Task: estimate the rev-vdW-DF2//r²SCAN+rVV10 result for a neutral Cd atom on Ga's site in H:GaP(001)-2×2 (one hydrogen atom per dimer, 1.18 nm² surface cell) (remark: r2SCAN+rVV10 missed its lab check).
Answer: segregation energy from the tenth atomic layer to the second atomic layer (negative if favourable) -0.49 eV, segregation energy from the tenth atomic layer to the fourth atomic layer (negative if favourable) -0.40 eV, segregation energy from the tenth atomic layer to the sixth atomic layer (negative if favourable) 0.00 eV and segregation energy from the tenth atomic layer to the eighth atomic layer (negative if favourable) -0.08 eV